Calculated properties

an α-In2Se3-type single layer of GaInSe2Te whose five atomic planes run Se, Ga, Te, In, Se from the bottom up (polar starting point (bottom metal in tetrahedra, top metal in octahedra), relaxed) was studied in DFT-PBEsol (remark: not checked against measurements; rough, as the gap is nearly or fully closed), where its thickness between its outer atomic planes equals 6.83 Å, its height of the middle anion above the metals' mean equals 0.324 Å, its out-of-plane 2D polarization (positive upward) equals -8.65 pC/m and its electrostatic potential step (vacuum above minus below) equals -0.976 V.

Within r2SCAN+rVV10, monolayer NbOF2 in the NbOI2 structure (initialized with a polar distortion and relaxed) (remark: not checked against measurements; another form is lower than the polar one) is found to have a thickness between its outer atomic planes of 3.15 Å, an in-plane 2D polarization of 116 pC/m and an effective charge of a metal atom over its polar displacement of 10.0 e.